Fm-3m ZrO2(110) on Pbca HfO2(011) / r2SCAN+rVV10 / work of interfacial separation: 2.30 J/m2 / minimum interfacial distance: 1.94 angstrom / dipole potential step across the interface: -0.607 eV
P63/mmc Co(10-11) on P63/m Si3N4(10-10) / r2SCAN+rVV10 (remark: this method failed a lab check: work of separation) / work of interfacial separation: 2.92 J/m2